{"formula": "calcium scandium zirconium oxide CaSc2ZrO6", "sg": "R3, #146", "xc": "DFT (r2SCAN)", "hole mass (in the ab plane) [m_e]": 3.4, "hole mass (along c) [m_e]": 5.0}